Calculations on gaseous CrCl3 (name: chromium trichloride) with ωB97X-D3(BJ) yield a zero-point vibrational energy (ZPVE) of 0.105 eV.

Calculations on gaseous WH2F (name: fluorodihydridotungsten) with ωB97X-D3(BJ) yield a zero-point vibrational energy (ZPVE) of 0.375 eV.

Calculations on gaseous CoFCl2⁻ (quartet, anion of: dichlorofluorocobalt) with ωB97X-D3(BJ) yield a zero-point vibrational energy (ZPVE) of 0.096 eV.

With ωB97X-D3(BJ), we obtain for gaseous Ga(OEt)2 (name: diethoxogallium) a zero-point vibrational energy (ZPVE) of 3.827 eV.